ordered BeTe₀.₇₅Se₀.₂₅ in P4̄3m by r2SCAN+rVV10 -> shear modulus 46 GPa, Young's modulus 111 GPa
Co5Al3 in Cmmm by Meep, on r2SCAN -> contrast of the mask's dense lines 97.1 %, mask's difference in best focus between two pitches 5.9 nm
Sc₂CaTe₄ in C2/m by r²SCAN -> shear modulus 23 GPa, Young's modulus 56 GPa
Ag₃PtY₄ in P4/mmm by r²SCAN -> plasma energy in r2SCAN 5.09 eV, resistivity at 300 K of a square wire 8 nm wide in r2SCAN 27.5 μΩ cm, phonon-limited resistivity at 77 K by Ziman's formula in r2SCAN 4.85 μΩ cm, Drude lifetime of the electrons at 300 K in r2SCAN 8.5 fs, rise of the phonon-limited resistivity with temperature at 300 K in r2SCAN 0.342 % per K, ratio of the highest to the lowest resistivity by direction in r2SCAN 1.16
NbZrSi in Pnma, (102)-oriented surface by r²SCAN -> surface energy 2.39 J/m²
CuGa3As2Se2 in P-4m2 by HSE -> magnetic moment 0.00 μB per atom
TaI₂Cl₂ in Immm by derived from AMSET without the carriers' screening of phonons (r2SCAN's bands fitted to HSE06's, with spin-orbit coupling), and from the phonons' Boltzmann equation (r2SCAN+rVV10) -> peak figure of merit with holes at 900 K for the lattice scaled from 300 K 0.115
GaY₃O₆ in Cmc2₁ by r²SCAN -> lattice thermal conductivity along a at 300 K by the Boltzmann equation in r2SCAN 5.56 W/(m K), lattice thermal conductivity along b at 300 K by the Boltzmann equation in r2SCAN 4.31 W/(m K), lattice thermal conductivity along c at 300 K by the Boltzmann equation in r2SCAN 7.23 W/(m K), free path beyond which half of the heat is carried at 300 K by the Boltzmann equation in r2SCAN 45.8 nm, mean lattice thermal conductivity with one isotope of each element at 300 K by the Boltzmann equation in r2SCAN 5.71 W/(m K), share of the heat-carrying phonons' scattering that is by four-phonon collisions at 300 K by the Boltzmann equation in r2SCAN 5.1 %
GaZnBaF₇ in P2₁/c, (111)-oriented surface by r²SCAN -> surface energy 0.54 J/m²
copper metavanadate in P1̄, start: r²SCAN by DFT (r2SCAN) -> band gap of the r2SCAN run from which G0W0 starts 1.35 eV
HfCuCsTe₃ in Cmcm by HSE -> computed least direct gap 0.38 eV, computed band gap with spin-orbit coupling 0.18 eV
ordered Ge₀.₅Si₀.₅S₂ in I4̄ by r2SCAN+rVV10 -> lattice thermal conductivity along a at 300 K by the Boltzmann equation in r2SCAN 7.79 W/(m K), lattice thermal conductivity along b at 300 K by the Boltzmann equation in r2SCAN 7.79 W/(m K), lattice thermal conductivity along c at 300 K by the Boltzmann equation in r2SCAN 11.41 W/(m K), free path beyond which half of the heat is carried at 300 K by the Boltzmann equation in r2SCAN 46.7 nm, mean lattice thermal conductivity with one isotope of each element at 300 K by the Boltzmann equation in r2SCAN 9.21 W/(m K), share of the heat-carrying phonons' scattering that is by four-phonon collisions at 300 K by the Boltzmann equation in r2SCAN 8.0 %
ReSr₂LiN₄ in P2₁/m by HSE -> computed least direct gap 2.86 eV
Co₂ScB₂ in I4/mmm by r2SCAN, Reuss's bound at 300 K -> Reuss bulk modulus at 300 K by r2SCAN 162.6 GPa
Cs₂Te₂ in Pbam by r2SCAN, harmonic -> lowest optical phonon at Γ (negative if imaginary) by r2SCAN 26 cm⁻¹, highest phonon at Γ without the LO shift by r2SCAN 173 cm⁻¹, lowest phonon among the waves that double the cell (negative if imaginary) by r2SCAN 18 cm⁻¹, most imaginary phonon (negative, or 0 if there is none) by r2SCAN 0 cm⁻¹, top of the phonon spectrum by r2SCAN 173 cm⁻¹, mean phonon frequency by r2SCAN 64 cm⁻¹
Ba₂H₂O in Ibam by HSEsol -> formation energy -1.38 eV per atom
Ti₂BC in Cmcm by r²SCAN -> density 4.65 g/cm³, energy above competing phases 34 meV/atom, states at Fermi level 0.36 per eV per atom
stibioclaudetite (SbAsO₃) by r2SCAN with independent particles and HSE06's gap, where absorption reaches 1 per μm (remark: by direct transitions alone, 0.12 eV above the indirect gap) -> photon energy at which absorption reaches 1 per μm 4.58 eV
Mg3CdS4 in Pmn21, (100) surface by r²SCAN -> surface energy 0.60 J/m²
lutetium tantalate in P2/c, (010)-oriented surface by r²SCAN -> ionization energy 7.98 eV
Sc₂Ba₃O₆ in I4/mmm by HSE -> computed least direct gap 3.42 eV, computed band gap with spin-orbit coupling 3.42 eV
Sc₂TeSe₂ in Immm, (011)-oriented surface by r²SCAN -> surface energy 0.32 J/m²
Cs2WO4 in Pnma, (011) surface by r2SCAN+rVV10 -> surface energy 0.36 J/m²
Ga₃ZnSc₄ in R3̄m by r²SCAN -> shear modulus 45 GPa, Young's modulus 114 GPa